Computed values

## gaseous Ta(SH)2, name: bis(sulfanyl)tantalum
binary-encounter-Bethe (BEB) theory on G0W0 levels//ωB97X-D3(BJ) results
remark: not checked against measurements; a ground state's spin is unsure
8 eV total electron ionisation (EI) cross-section: 0.188 Å²
10 eV total electron ionisation (EI) cross-section: 1.05 Å²
12 eV total electron ionisation (EI) cross-section: 2.44 Å²
15 eV total electron ionisation (EI) cross-section: 4.95 Å²
20 eV total electron ionisation (EI) cross-section: 8.55 Å²
30 eV total electron ionisation (EI) cross-section: 12.6 Å²

## gaseous W(C6H6)(CO)2, name: (benzene)dicarbonyltungsten
binary-encounter-Bethe (BEB) theory on G0W0 levels//ωB97X-D3(BJ) results
remark: not checked against measurements
8 eV total electron ionisation (EI) cross-section: 0.773 Å²
10 eV total electron ionisation (EI) cross-section: 2.35 Å²
12 eV total electron ionisation (EI) cross-section: 3.94 Å²
15 eV total electron ionisation (EI) cross-section: 6.72 Å²
20 eV total electron ionisation (EI) cross-section: 12.4 Å²
30 eV total electron ionisation (EI) cross-section: 20.3 Å²